DFT results

Calculations on the band of the antisymmetric C-H stretch of CH3 bonded to C (2 modes per cell) at the reacting site after the step O-H* + Hf(MeCp)2Me(OMe) → O-Hf(MeCp)Me(OMe)* + MeCpH on α-cristobalite SiO$_2$(101) surface with 4.9 single silanol groups per nm² (1.6 nm² cell) with rev-vdW-DF2 (remark: such values missed their lab check in r2SCAN+rVV10; the product may have lower forms) yield an intensity-weighted centroid of the harmonic frequencies of 3007 cm^-1.